DFT results

## adsorption structure of SiH3 on unterminated cubic TaN(100), distorted, molecular adsorption, coverage 0.65 nm⁻²
r2SCAN+rVV10 results
remark: the thin slab distorts; the surface is metastable, as it has a lower form; at best metastable, as a reacted form is lower in r2SCAN+rVV10
deformation energy of the substrate: 0.51 eV
E(adsorbate in adsorbed geometry) − E(relaxed free adsorbate): 0.45 eV
interaction energy between the distorted adsorbate and distorted surface: -3.93 eV
nonlocal dispersion contribution to the adsorption energy: -0.22 eV
adsorption-induced change in zero-point energy: 0.11 eV
maximum adsorbate vibrational wavenumber (harmonic approximation): 2144 cm-1

## wurtzite AlN with Li on 2.08% of the cation sites and Si on 4.17% of the cation sites, stress-free, one quasi-random Al45Si2LiN48 cell
HSE06 hybrid DFT results
longitudinal sound velocity v_33^D: 11.07 km s⁻¹

## pristine NiAl (110) facet, C atom (bonded to 2 H, N and C) of intact adsorbed HNEtMe, adsorption density 1.08 nm⁻²
r2SCAN ΔSCF on r2SCAN+rVV10 geometries results
remark: not checked against measurements; the hole is probably overscreened in this small cell
core-level C 1s binding-energy shift (relative to C bonded to 2 H, N and C in gaseous HNEtMe, after adding the adsorbate-free surface's work function): -0.43 eV
final-state (screening) part of the C 1s shift (relative to C bonded to 2 H, N and C in gaseous HNEtMe, after adding the adsorbate-free surface's work function): -2.17 eV

## β-Si3N4 (P63/m), Al on Si's site next to a vacancy of N, charge +2, on the N site with 3 Si at 1.73 Å, atom: N with 2 Si at 1.72 Å and 1 Al at 1.76 Å, 1.8 Å from the defect
r2SCAN ΔSCF results
remark: such values missed their lab check
N 1s XPS chemical shift vs. the equivalent site in the defect-free crystal: 0.51 eV
N 1s core-level shift with respect to the site-averaged pristine bulk value: 0.61 eV
N 1s BE shift due to initial-state effects, relative to the same lattice site in the pristine bulk: 0.54 eV
final-state relaxation contribution to the N 1s BE shift from the perfect-lattice value at the same site: -0.03 eV

## methylated amorphous SiO2 (a model of SiOCH), with 2.8 Si-CH3 and 1.4 OH per nm², reaction [C2H3O2]* + Ru(chd)(CO)3 → [C2H3O2]Ru(chd)(CO)2* + CO (Ru(chd)(CO)3 = tricarbonyl(1,3-cyclohexadiene)ruthenium) at a full inhibitor layer of acetic acid (bound by AcOH + OH* → C2H3O2* + H2O; 0.7 per nm²), 1.45 nm² cell, gas at 10 Pa
transition-state theory on HSE06-D3(BJ)//r2SCAN+rVV10 results
remark: not checked against measurements; an unconfirmed saddle; one patch of a glass that a learned potential made; the slab may have a lower form; with estimated vibrations
log10 of the rate constant from the adsorbed state in s⁻¹ at 250 °C: -4.3

## hexagonal GaN, Ga vacancy defect (Vac_Ga), charge 0, spin 3/2, about C3v symmetry, nucleus: Ga with 4 N at 1.95 to 1.96 Å, 3.56 Å from the atom with the most spin, mean of 3 alike
HSE06 hybrid DFT results
e²qQ/h for ⁶⁹Ga: 2.44 MHz
quadrupole asymmetry parameter: 0.59
local spin population from Voronoi analysis: -0.001 electrons
integrated p spin density inside the atomic PAW sphere: -0.001 electrons

## clean Si0.25Ge0.75(001)-2×1, band of the umbrella of SiH3 bonded to Si (one mode per cell) at the reacting site after the step Si2H6(g) → Si2H5* + H* (at the two atoms of one dimer (bare Si and bare Si)), slab model with a cell area of 2.5 nm²
rev-vdW-DF2 results
remark: the product may have lower forms
harmonic vibrational frequency: 804 cm-1

## Ru at the coincidence interface of Cu(111) with Ta-terminated trigonal Ta2N(0001), most stable site, one solute atom per 0.72 nm², matched at 13:9 surface cells, rotated by 13.9°, Ta2N strained by -1.2% and -1.2%
r2SCAN meta-GGA results
remark: an idealized interface, with no sites tried inside the Ta2N
r_min(Ru–Ta) measured from the solute: 2.44 Å
r_min(Ru–Cu) measured from the solute: 2.51 Å
net Bader charge of the Ru solute: -0.64 e
μ_Hirshfeld(Ru solute): 0.00 Bohr magnetons
site volume of the Ru solute from Voronoi tessellation: 13.1 Å³

## gaseous NbCl4(NHMe), name: tetrachloro(methylamido)niobium
ωB97M-V//ωB97X-D3(BJ) results
contribution of nitrogen 2p atomic orbitals to the molecular orbital that loses an electron on vertical ionization: 62 %
contribution of chlorine 3p atomic orbitals to the molecular orbital that loses an electron on vertical ionization: 17 %
contribution of hydrogen 1s atomic orbitals to the molecular orbital that loses an electron on vertical ionization: 8 %
contribution of niobium 4d atomic orbitals to the molecular orbital that loses an electron on vertical ionization: 7 %
RMS radius of the orbital vacated by vertical ionization: 1.8 Å

## a-HfO2 slab with 6.7 surface OH per nm², reaction O-[C6H11]* + MoO2Cl2 → O-MoOCl2(O[C6H11])* at a full inhibitor layer of 3-hexyne (bound by hexyne + H* → C6H11*; 2.5 per nm²), 1.19 nm² periodic slab model
HSE06-D3(BJ)//r2SCAN+rVV10 results
remark: not checked against measurements; one patch of a glass that a learned potential made
E(adsorbed products) − E(separated reactants): -1.27 eV

## amorphous HfSiO4 with one added Al atom, charge state q = +1, electron chemical potential at midgap, average over the cells' most stable sites
DD-PBE0 on r2SCAN geometries results
remark: not checked against measurements; a learned potential made the glass
E_sol vs. isolated Al atom: -4.23 eV

## NbP (No. 109), free-standing 0.44 nm thick (112) film, 4-atomic-layer slab, asymmetrically terminated, topmost layer Nb, 300 K, J ∥ [1-10]
PBEsol + non-self-consistent spin-orbit coupling on rescaled r2SCAN geometries results
remark: not checked against measurements; very sensitive to the Fermi level
ballistic Landauer conductance per unit width at μ − E_F = -0.2 eV: 2.53 G₀/nm
ballistic Landauer conductance per unit width at μ − E_F = -0.1 eV: 1.55 G₀/nm
ballistic Landauer conductance per unit width at μ − E_F = +0.1 eV: 1.27 G₀/nm
ballistic Landauer conductance per unit width at μ − E_F = +0.2 eV: 2.30 G₀/nm

## 2D NbOI2 (monolayer, NbOI2 prototype), at +2% biaxial strain, in a form with the cell's two metals shifted opposite ways, on the polar form's lattice
r2SCAN meta-GGA results
remark: not checked against measurements
energy difference ΔE (this structure minus the polar one): 11.93 meV per 8-atom cell

## isolated Ga⁰–Ir⁰ atom pair, lowest state found, referenced to the free atoms
scalar-relativistic PBE0 results
remark: not checked against measurements
interaction energy at a separation of 0.8 Å: 472.5 eV
interaction energy at a separation of 0.9 Å: 285.9 eV

## oxygen vacancy near the Al2O3/GaN(0001) interface, 0.8 Å into the amorphous Al2O3 from interface 1, the Ga face, (0001), of GaN against Al2O3, total charge 0, reaction: the O vacancy + H2 → 2 H on its cations
r2SCAN+rVV10 results
remark: one path at one site in one model; not checked against measurements
energy of the reaction-path starting point relative to the neutral site and H2 at infinite separation: 0.63 eV
transition-state energy, E_TS, with the bare neutral site and H2 in the gas phase as the energy zero: 1.88 eV
final-state energy, E_FS, with the bare neutral site and H2 in the gas phase as the energy zero: -0.26 eV

## the gas-phase dissociative electron attachment e⁻ + SeI → Se + I⁻
ωB97M-V//ωB97X-D3(BJ) results
remark: not checked against measurements
reaction threshold energy from thermochemistry at 0 K: -1.06 eV

## reaction Ru(CH3C(O)CC(CH3)O)(acac)* → Ru(acac)* + CH3C(O)CC(CH3)O* on Al-terminated RuAl(100), acac: acetylacetonate
rev-vdW-DF2 results
remark: this method missed its lab check; the barrier may be far too high, as the path may not begin at the reactant's lowest pose
reaction barrier measured from the adsorbed reactant: 2.57 eV

## gaseous Zn(GeH3)Cl, name: chloro(germyl)zinc
binary-encounter-Bethe (BEB) theory on Hartree-Fock orbitals with an ωB97M-V threshold results
remark: not checked against measurements
total electron-impact ionization cross section at 12 eV: 0.274 Å²
total electron-impact ionization cross section at 15 eV: 1.86 Å²
total electron-impact ionization cross section at 20 eV: 4.48 Å²
total electron-impact ionization cross section at 30 eV: 7.77 Å²
total electron-impact ionization cross section at 50 eV: 10.1 Å²
total electron-impact ionization cross section at 70 eV: 10.4 Å²

## Rh (No. 225), randomly placed Al atoms on Rh sites, c = 5.8/100 per lattice site, no phonons, direction-averaged
r2SCAN + Kubo-Greenwood on PBEsol geometries results
remark: not checked against measurements
residual resistivity ρ_0: 19.7 μΩ cm
specific residual resistivity of the defects ρ_0/c: 3.4 μΩ cm per % of sites

## hafnon (HfSiO4), H-H pair (H_i–H_i), charge -2, C2 symmetry, local vibrational mode: the 2nd highest of 4, shared by the defect's H and H
PBEsol at r2SCAN's lattice results
harmonic frequency: 1985 cm-1

## BaPtSi (P213), r2SCAN structure
LAK results
G/A (ballistic) across (001): 0.168 ×10¹⁵ S/m²
G/A (ballistic) across (110): 0.177 ×10¹⁵ S/m²
G/A (ballistic) across (111): 0.180 ×10¹⁵ S/m²

## 2H-stacked WSe2 (P63/mmc) in which phosphorus substitutes for 1.56% of the selenium atoms (impurity density 5.0×10²⁰ cm⁻³), bulk layered compound, periodic impurities in the neutral charge state, lattice vectors from r2SCAN+rVV10 before doping, SOC off
LAK on r2SCAN+rVV10 geometries results
remark: not checked against measurements
carrier group velocity at the Fermi surface divided by that of the pristine host band, corrected for the array's zone folding: 0.93
spectral weight retained by the unfolded band at E_F: 74 %
P contribution to the band at the Fermi level: 5.7 %
pre-doping band weight on the replaced atom at E_F: 0.4 %

## reaction ScCp2Cl* → ScCpCl* + (Cp)* on Al/Sc-terminated Al3Sc(111)
r2SCAN+rVV10//rev-vdW-DF2 results
remark: this method puts whole depositions too far uphill
energy change of the surface reaction, each species adsorbed on its own: -0.80 eV

## Si(100)-(2×1):Cl with one Cl per dimer atom, Mo(CO)6 adsorbed, 1.18 nm² slab cell, gas phase at 10 Pa
transition-state theory on ωB97M-V//r2SCAN+rVV10 results
remark: not checked against measurements
log10 of the equilibrium fractional coverage by the intact molecule at 250 °C, ignoring reactions: -9.8